monoclinic HfO2 [P21/c, monoclinic], As substitutional on O, on O bonded to 3 Hf at 2.08 Å on average, magnetization 0 μB per cell at charge +3 and 1 μB per cell at charge +2, not the lowest-energy form at charge +3; HSE (remark: it has rearranged away from the named sites; one charge is never the lowest (negative U); the host also self-traps holes; such energies were too low in their lab check); vertical photoluminescence energy for hole capture at charge +2 1.18 eV; vertical valence-band-to-defect transition energy, initial charge +3 4.42 eV
wurtzite AlN, Be substitutional on Al paired with an Al-site vacancy, net magnetization 1 μB (q = +1), 0 μB (q = 0), metastable geometry for q = +1; DD-r2SCAN (remark: the same atoms are lower as another defect; may be a broken-symmetry spin state; the spin is unsure; such values missed their lab check); vertical emission energy for radiative capture of an electron by the defect in charge state +1 4.39 eV; vertical valence-band-to-defect transition energy, initial charge +1 2.26 eV
diamond cubic Si [Fd-3m, cubic], N interstitial, total spin moment of 0 μB in the +1 charge state and 1 μB in the 0 charge state; r²SCAN (remark: such energies were too low in their lab check); vertical emission energy for radiative capture of an electron by the defect in charge state +1 0.45 eV; E_abs for electron photoemission to the conduction band from q = 0 (vertical) 0.68 eV; vertical photoluminescence energy for hole capture at charge 0 0.09 eV; vertical valence-band-to-defect transition energy, initial charge +1 0.32 eV
HfZrO4 [Pc], W on Hf's site, net spin 1 μB at charge -3 and 0 μB at charge -4; HISS (remark: the host also self-traps holes; such values missed their lab check); vertical photoluminescence energy for hole capture at charge -4 4.90 eV